Simulation summary

Task: estimate the GFN1-xTB (tight binding) result for SnGeSi4 (Imm2) (at 1 GPa).
Answer: volume per atom 23.6 Å3/atom